With DFT-r2SCAN, we obtain for a Ga atom (bonded to 4 O; 3.84 Å from the defect) at an O vacancy holding two H (charge +2; as one H on metal and a hydroxyl; the missing O was bonded to 3 In and 1 Zn; nearest metals In at 1.8 Å, Zn at 2.0 Å, In at 2.4 Å, In at 2.6 Å and Ga at 3.5 Å) in amorphous InGaZnO4 (remark: not checked against measurements; a learned potential made the glass; includes a lasting rearrangement of the glass; without the cell's charged background, about 0.2 eV higher per unit of positive charge; with the core hole its sign may differ) a ΔEB(Ga 1s, initial state) with respect to the pristine-film Ga average of 0.26 eV and an initial-state gallium 1s core-electron binding energy minus that of the same atom without the defect of -0.21 eV.